Calculated properties

At the DFT (PBEsol) level, ordered SnSe0.6Te0.4 [Immm] (lattice parameters set to Pb5Se3Te2 values) shows a lowest optical phonon at the zone centre (negative if imaginary) of -70.07 cm⁻¹.
According to SevenNet-0 (machine-learned potential), Ge5Sn [Imm2] has a lowest optical phonon at the zone centre (negative if imaginary) of 50.53 cm⁻¹.
At the DFT-LDA level, Ba2Zn2OSe2F2 [I4/mmm] (remark: doubtful: it includes the strain energy of another functional's geometry) shows a formation energy of -2.3 eV/atom.
According to DFT-LDA, SiZn4 [I4/m] has a volume of 14 Å³/atom.
At the r2SCAN meta-GGA level, CsNa2O6RbZr2 [Amm2] shows a mean electron effective mass of 0.56 m_e.
According to HSE06 hybrid DFT, Cu3As [Pm-3m] has a calculated band gap of 1.6 eV.
According to PET-MAD-S 1.6 (machine-learned potential), Cs3RbLi2P2 [Pm] has a bulk modulus of 17 GPa.
At the PBEsol0+SOC level, platinous sulfide [P42/mmc] (-1% strain applied along the [100] axis) shows an energy relative to the unstrained cell of 0.969 meV/atom and a uniaxial stress, positive in tension of -1.725 GPa.
At the DFT (PBEsol) level, ordered Ga0.625In0.375P [P3m1] (remark: without LO-TO splitting) shows a highest zone-center phonon frequency of 378 cm-1.
According to rVV10, NbV4Zr [F-43m] (+1% strain applied along the [111] axis) has a density of states within about 0.2 eV of the Fermi level of 1.797 states/eV per atom.
According to DFT (PBEsol), CGaTi3 [Cmcm] has a lowest optical phonon at the zone centre (negative if imaginary) of 137.2 cm⁻¹.
At the DFT (PBEsol) level, Mg2BeP2 [P3m1] shows a hole mass (harmonic mean over directions) of 0.449 m_e, a shear modulus (Hill average) of 26.49 GPa, a Young's modulus (Hill average) of 70.30 GPa, an elastic constant C11 of 142.0 GPa, an elastic constant C12 of 41.87 GPa and an elastic constant C13 of 56.13 GPa.
At the MS2 level, SrRh2As2 [I4/mmm] (+1.2% uniaxial strain along [001]) shows a density of states within about 0.2 eV of the Fermi level of 0.429 states/eV per atom, an energy relative to the unstrained cell of 0.695 meV/atom and a uniaxial stress, positive in tension of 0.833 GPa.
At the optB88-vdW level, Zn2C [P63/mmc] shows a density of states within about 0.2 eV of the Fermi level of 0.367 states/eV per atom.
At the HSE06 hybrid DFT level, BaGeIrO6 [P312] (remark: not the ground state) shows a volume of 14 Å³/atom.
At the PET-OMAD-S (machine-learned potential) level, ReAlSi [P4/nmm] shows a volume of 13 Å³/atom.